Simulation summary

crystal & symmetry & functional & result \\
\hline
LiZn₂GaCl₆ & C2/c & r²SCAN+rVV10 & electrons per atom (filled shells, Zn 3d) 10; band centre from the valence band top (filled shells, Zn 3d) -6.42 eV; electrons per atom (filled shells, Ga 4s) 1.9; band centre from the valence band top (filled shells, Ga 4s) -2.56 eV; electrons per atom (filled shells, Ga 4p) 0.8; electrons per atom (filled shells, Cl 3p) 5.6 \\
Ti₆C₂O & P4₂/mnm & r2SCAN meta-GGA & shear modulus 120 GPa; Young's modulus 300 GPa; Poisson ratio 0.24; density 4.73 g/cm³; hydrostatic bulk modulus 195 GPa; universal anisotropy index 0.34 \\
NpSi₃ & Pm-3m & r2SCAN meta-GGA & states at the Fermi level per eV per atom of its element (Np 6d) 0.14; states at the Fermi level per eV per atom of its element (Np 5f) 1.39; states at the Fermi level per eV per atom of its element (Si 3p) 0.10 \\
HfRh₃Ga₂ & P-3m1 & r2SCAN meta-GGA & volume 14.7 Å³/atom \\